Computed values

| compound | symmetry | system | theory | density of states within about 0.4 eV of the Fermi level [states/eV per atom] |
|---|---|---|---|---|
| RhMg$_2$Sr | Cmcm | point defect In$_{\mathrm{Mg}}$, 1 in 16 | SG4 | 0.531 |